## ordered Hf0.5Zr0.5O2 in P-1, point defect B_i, chemically ordered alloy
r²SCAN with HSE06 band edges results
remark: a lower state may be missing
ZPL position for hole capture by a center of charge +1: 3.51 eV
Franck–Condon relaxation energy on hole trapping by the +1 charge state: 1.78 eV
mean phonon energy Eph for capture of a hole by the +1 charge state: 70 meV
lower-bound estimate of the Huang–Rhys parameter S for hole trapping in charge state +1: 25.6
classical nonradiative hole-trapping barrier (defect charge +1 before capture): 0.42 eV
FWHM at 300 K of the luminescence from hole capture by a centre of charge +1: 0.89 eV

## 4H-SiC in P63mc, Si on C's site next to interstitial H, 4H polytype, charge -1, on the C site with 4 Si at 1.89 Å, atom: Si with 4 Si at 2.15 to 2.19 Å, part of the defect
PBEsol ΔSCF on r²SCAN geometries results
remark: such values missed their lab check; the frozen core may make Si's shifts 10 to 20% too large
Si 2p core-level binding energy shift relative to the average over Si sites in the perfect crystal: -3.43 eV

## rutile TiO2, (111) film strained 50% of the way to the lattice of RuO2, space group C2/m
DFT-LDA results
remark: not checked against measurements; its symmetry isn't settled
calculated energy gap: 1.84 eV

## amorphous InGaZnO_x (In/Ga/Zn molar ratio 2/1/2), Zn atom (bonded to 5 O; 3.02 Å from the defect) at interstitial H (charge -1; as a hydroxyl; nearest metals Zn at 2.4 Å, Ga at 2.5 Å, Ga at 2.6 Å, In at 2.8 Å and Ga at 2.8 Å)
r2SCAN meta-GGA results
remark: such values missed their lab check; a learned potential made the glass; the structure isn't a minimum in HSE06; it may ionize in a larger cell; metals trap two of the electrons, and in HSE06 such forms are almost never as stable as charge +1; includes a lasting rearrangement of the glass
⁶⁷Zn quadrupole coupling constant (C_Q): -17.6 MHz
EFG asymmetry parameter η: 0.30

## β-Si3N4(0001) with 6.0 OH/nm² and 6.0 NH/nm², reaction O-H* + HfCp(NMe2)3 → O-Hf(C5H5)(NMe2)2* + HNMe2 (HfCp(NMe2)3 = (cyclopentadienyl)tris(dimethylamido)hafnium), supercell area of 1.50 nm²
r²SCAN+rVV10 results
remark: the slab has a lower form
length of the new Hf-O bond in the product: 2.04 Å

## MoO(HCl)NCl3 adsorbate on the mixed molybdenum/nitrogen termination of beta-Mo2N(001)
rev-vdW-DF2 results
remark: some starts fell apart, so it may be short-lived
shortest Mo(adsorbate)–Mo(surface) bond length: 2.62 Å
shortest adsorbate-to-substrate Cl–Mo bond distance: 2.46 Å
shortest adsorbate-to-substrate N–Mo bond distance: 2.03 Å
shortest adsorbate-to-substrate O–Mo bond distance: 1.96 Å
r_max(Mo–Cl), adsorbate-internal bonds: 2.78 Å
Cl–H bond length in the adsorbate: 1.30 Å

## amorphous InGaZnO4 of low density (5.53 g/cm³), Ga atom (neighbours O at 1.84, 1.86, 1.88 and 1.88 Å; nearest metal In at 3.06 Å; 2.42 Å from the defect) at an O vacancy holding two H (charge +1; as two H on metals; the missing O was bonded to 2 In, 1 Ga and 1 Zn; nearest metals Ga at 1.7 Å, Zn at 2.0 Å, In at 2.6 Å, In at 2.9 Å and Ga at 3.1 Å)
r2SCAN meta-GGA results
remark: a learned potential made the glass; the structure isn't a minimum in HSE06; this form is never the stable one in HSE06
s contribution to the local spin moment in the PAW sphere: -0.003 electrons
p contribution to the atom's net spin in its projector augmented-wave (PAW) sphere: -0.004 electrons
d-orbital spin population in the atom's PAW sphere: 0.000 electrons

## amorphous Ga-Zn-O with Ga:Zn = 1:5, Ga atom (neighbours O at 1.85, 1.86 and 1.88 Å; nearest metal Zn at 2.89 Å; 1.75 Å from the defect) with the most spin in its sphere at an O vacancy holding one H (charge 0; as H on metal; the missing O was bonded to 1 Ga and 3 Zn; nearest metals Ga at 1.7 Å, Zn at 2.1 Å, Zn at 2.1 Å, Zn at 2.5 Å and Ga at 3.2 Å)
LAK on r²SCAN geometries results
remark: a learned potential made the glass; this form is never the stable one in HSE06
s contribution to the local spin moment in the PAW sphere: 0.116 electrons
p contribution to the atom's net spin in its projector augmented-wave (PAW) sphere: 0.115 electrons
d-orbital spin population in the atom's PAW sphere: 0.002 electrons

## Si at the coincidence interface of Cu(111) with Si-terminated 3C-SiC(111), area per solute 0.72 nm², supercell with 13:9 surface cells, rotation angle 13.9°, in-plane strains in SiC of -1.4% and -1.4%
DFT (PBEsol) results
remark: not checked against measurements; an idealized interface, with no sites tried inside the SiC
E_seg at the most favorable segregation site, relative to a substitutional site in bulk Cu (negative if bound): -0.25 eV

## the gas-phase reaction Ru(CO)5 → Ru(CO)4 + CO
rev-vdW-DF2//PBE0-D3(BJ) results
remark: the same calculation in ωB97M-V missed its lab check
enthalpy of reaction at 298 K: 133.8 kJ mol⁻¹

## a-HfO2 slab with 6.7 surface OH per nm², reaction [C5H7O2]* + Ru(tmm)(CO)3 → [C5H7O2]Ru(tmm)(CO)2* + CO (Ru(tmm)(CO)3 = tricarbonyl(trimethylenemethane)ruthenium) at a full inhibitor layer of acetylacetone (enol) (bound by Hacac + OH* → C5H7O2* + H2O; 3.3 per nm²), 1.19 nm² supercell, gas pressure 10 Pa
transition-state theory on ωB97M-V//r²SCAN+rVV10 results
remark: not checked against measurements; one patch of a glass that a learned potential made; with estimated vibrations
log10 of the site-normalized net reaction rate in s⁻¹ at 150 °C, with competing channels neglected: -19.6
log10 of the site-normalized net reaction rate in s⁻¹ at 250 °C, with competing channels neglected: -16.0
log10 of the site-normalized net reaction rate in s⁻¹ at 350 °C, with competing channels neglected: -13.5

## bare W(110) surface, reaction [C2H3O2]* + MoCl5 → Cl* + [C2H3O2]MoCl4* at a full inhibitor layer of acetic acid (bound by AcOH → C2H3O2* + ½ H2; 7.4 per nm²), less one molecule per cell,, 1.48 nm² supercell, gas pressure 10 Pa
transition-state theory on optB88-vdW//r²SCAN+rVV10 results
remark: not checked against measurements; an upper limit; each molecule is taken to wait as the bound ion; from a constrained structure, not a true saddle; the adsorbed precursor is ionized, so this holds only at about one per cell; the final products' energy is unknown; the true top may be higher; with estimated vibrations
log10 of the site-normalized net reaction rate in s⁻¹ at 250 °C, with competing channels neglected: -18.8
log10 of the site-normalized net reaction rate in s⁻¹ at 400 °C, with competing channels neglected: -12.3
log10 of the site-normalized net reaction rate in s⁻¹ at 550 °C, with competing channels neglected: -10.0

## hydroxylated α-cristobalite SiO2(101) (single silanols, 4.9 OH/nm²), B atom (in B2H5; bonded to 3 H and B, and to O of the surface) of the adsorbed product of the step O-H* + B2H6 → O-B2H5* + H2, areal coverage of 0.61 per square nanometer
HSE06 ΔSCF on r²SCAN+rVV10 geometries results
remark: not checked against measurements; the product may have lower forms
B 1s core-level shift (CLS) from the line of B with bonds to 4 H and to B in gas-phase B2H6: 0.91 eV

## Ta segregated to the coincidence interface between Mo(110) and Ru(0001), interfacial solute density of one atom per 1.05 nm², 15:16 surface cells in coincidence at 24.7°, ruthenium layer strained by 3% and 0.9%
DFT (PBEsol) results
remark: not checked against measurements; an idealized interface, with no sites tried inside the Ru
E_seg at the most favorable segregation site, relative to a substitutional site in bulk Mo (negative if bound): -0.10 eV

## amorphous AlF3, reaction AlH* + F* + SiH4(g) → AlH2* + SiH3F(g) at a top Al atom (originally bonded to 5 F), 1.39 nm² cell
r²SCAN+rVV10 results
remark: not checked against measurements; a state may be metastable; one site of one small amorphous model
reaction energy of ligand uptake: 1.13 eV

## an isolated pair of neutral Ga and Tl atoms, lowest electronic state found, relative to the separate atoms
scalar-relativistic CCSD(T) results
remark: not checked against measurements
pair interaction energy at an interatomic distance of 0.8 Å: 540.1 eV
pair interaction energy at an interatomic distance of 0.9 Å: 336.7 eV
pair interaction energy at an interatomic distance of 1 Å: 212.9 eV

## gas-phase reaction BMe2(OiPr) → BHMe2 + Me2CO
transition-state theory on ωB97M(2)//PBE0-D3(BJ) results
remark: not checked against measurements
lg(k∞/s⁻¹) at T = 200 °C: -10.0
lg(k∞/s⁻¹) at T = 300 °C: -5.9
lg(k∞/s⁻¹) at T = 400 °C: -3.0

## O-loss channel forming TeBr⁻ in DEA to gaseous TeOBr
PBE0-D3(BJ)//ωB97X-D3(BJ) results
remark: not checked against measurements
minimum energy thermochemically required for the reaction at 0 K: 1.21 eV

## gas-phase dissociative electron attachment e⁻ + Mo(O)MeCl → MoOCl + CH3⁻
PBE0-D3(BJ)//ωB97X-D3(BJ) results
remark: not checked against measurements
minimum energy thermochemically required for the reaction at 0 K: 2.84 eV

## Ru(0001) surface with a 1/4 ML p(2×2) oxygen adlayer in hcp hollow sites, Cl atom (bonded to Ti) of intact adsorbed TiCl4, areal coverage of 0.99 per square nanometer
r²SCAN ΔSCF on r²SCAN+rVV10 geometries results
remark: not checked against measurements; partly dissociated, with a bond stretched by over 18%; at best metastable, as a reacted form is lower; a bond of the surface opens
Cl 2p3/2 binding energy plus the adsorbate-free surface's work function minus the 2p3/2 binding energy of Cl bonded to Ti in gaseous TiCl4: -3.03 eV
Cl 2p3/2 initial-state shift vs. Ti-bound Cl in TiCl4(g), adsorbate-free surface work function added: -1.08 eV
Cl 2p3/2 core-level shift minus its initial-state part, both relative to Cl bonded to Ti in gas-phase TiCl4 and with the adsorbate-free surface work function added: -1.95 eV

## layer of atomic N on the Al/Sc-terminated Al3Sc(111) surface, 4.6 nitrogen atoms per square nanometer
rev-vdW-DF2 results
remark: this method missed its lab check on pure metals
mean adsorption energy per N atom (N taken from gaseous NH3 minus 3/2 H2, negative if exothermic): -0.68 eV

## amorphous InGaZnO_x (In/Ga/Zn molar ratio 2/2/1), O atom (bonded to 3 In at 2.07 to 2.12 Å), pristine, quenched model 2
LAK on r²SCAN geometries results
remark: such values missed their lab check; a learned potential made the glass
¹⁷O quadrupolar coupling constant C_Q: 2.42 MHz

## aqueous cleavage of the Al-O bond of Al(OH)2(H2O)-OSi(OH)3 (a cluster model of a silicate of Al) by water (helped by NH3), 3 extra explicit H2O, [etchant] = 1 M, hydrolysis pathway
r²SCAN-D4/SMD//B3LYP-D4 results
remark: this method missed its lab check; includes the metal's uptake of water; the metal may hold too few waters; forms with a further bridge, which can be much lower, were left out
Gibbs free energy of association of the separated reactants into the reactant complex at 25 °C: -52.9 kJ mol⁻¹
activation free energy ΔG‡ for breaking the Al-O bond at 25 °C (referenced to infinitely separated reactants): 23.3 kJ mol⁻¹
Gibbs energy ΔG of the post-reactive complex relative to the reactants at infinite separation (25 °C): -38.4 kJ mol⁻¹

## polar Pca2_1 Hf0.5Zr0.5O2(001) slab between the Ti faces of two TiN(111) electrodes shorted together, 8 cation planes thick, ordered alloy, rock-salt TiN strained to fit the film, abrupt single-domain model, polarization counted from cubic fluorite, with 1/2 O removed for each outermost cation at its top interface, polarized away from the top interface
TASK on r²SCAN+rVV10 geometries results
remark: not checked against measurements; the film became distorted at an interface
internal electric field along the film normal (positive along the polarization): -3.6 MV/cm

## gaseous MoO(OH), name: hydroxooxomolybdenum
PBE0-D3(BJ)//ωB97X-D3(BJ) results
remark: the doublet is spin-contaminated, so the true gap may differ much
Eel(doublet) − Eel(quartet): 0.59 eV

## C-type scandium oxide, point defect B_i, best-case growth conditions for incorporation, μ_B = -0.09 eV with the elemental standard state as zero
r²SCAN with HSE06 band edges results
remark: a lower state may be missing; not checked against measurements
formation energy (charge +3, Fermi level at VBM): -8.41 eV
formation energy (charge +2, Fermi level at VBM): -4.05 eV
formation energy (charge +1, Fermi level at VBM): -0.33 eV
formation energy (charge 0, Fermi level at VBM): 4.06 eV
formation energy (charge -1, Fermi level at VBM): 8.67 eV
energy of defect formation with the Fermi level at the gap centre: 0.13 eV

## monoclinic (P21/c) Hf0.5Zr0.5O2 with Ca on 6.25% of the cation sites and compensating vacancies on 3.12% of the O sites, clamped to the polar phase's (001) plane at 0% biaxial strain, in its own lowest orientation, one quasi-random Hf15Zr15Ca2O62 cell
r2SCAN meta-GGA results
remark: not checked against measurements
calculated energy gap (counting any defect levels): 4.27 eV

## gaseous RuCpEt, name: (cyclopentadienyl)(ethyl)ruthenium
r²SCAN-D4//ωB97X-D3(BJ) results
remark: not checked against measurements
ionisation energy (vertical): 6.67 eV
adiabatic IP: 6.40 eV
E(neutral) − E(anion) with both at the neutral equilibrium geometry: 0.24 eV
adiabatic EA: 0.50 eV
E(neutral) − E(anion) at the anion's equilibrium geometry: 0.64 eV

## gallium nitride, point defect Ta_Ga, defects of charge +2 at 1×10²⁰ cm⁻³, no scattering by free electrons or holes, mean over crystal directions
HSE06 (partly with r²SCAN force constants) + T-matrix and Boltzmann transport results
remark: the same calculation in r2SCAN missed its lab check on dopants that give free carriers; the defect's scattering is probably a little low; from a small supercell, whose images affect the defect strongly
phonon thermal conductivity at 300 K with mean free paths limited to 20 nm by boundary scattering: 15.8 W/m·K
phonon thermal conductivity at 300 K with mean free paths limited to 100 nm by boundary scattering: 32.1 W/m·K
phonon thermal conductivity at 300 K with mean free paths limited to 1000 nm by boundary scattering: 56.1 W/m·K

## amorphous InGaZnO_x (In/Ga/Zn molar ratio 5/1/3), Zn atom (bonded to 4 O; 3.54 Å from the defect) at an O vacancy (charge +2; the missing O was bonded to 2 In, 1 Ga and 1 Zn; nearest metals In at 2.3 Å, In at 2.3 Å, Zn at 2.5 Å, Ga at 2.9 Å and In at 3.3 Å)
LAK on r²SCAN geometries results
remark: such values missed their lab check; a learned potential made the glass; the structure isn't a minimum in HSE06; includes a lasting rearrangement of the glass
⁶⁷Zn quadrupole coupling constant (C_Q): 26.8 MHz

## an isolated pair of neutral Cd and Xe atoms, lowest electronic state found, spin-unrestricted
scalar-relativistic ωB97M-V results
remark: unlike r2SCAN's
net number of unpaired spins at a separation of 0.6 Å: 4

## aqueous-phase silicon–nitrogen bond hydrolysis assisted by H3PO4 in silicon nitride modeled as the Si(NH2)3-NHSiH3 cluster, extra explicit waters: 3, etchant: 1 M, mechanism: associative, path: alternative to the lowest found
LC-ωPBE-D3(BJ)/SMD//B3LYP-D4 results
remark: this method missed its lab check; ωB97M-V's Si-N barriers are far below those from measured etch rates
maximum Gibbs energy rise from the reactants or any minimum to a later transition state at 25 °C: 84.8 kJ mol⁻¹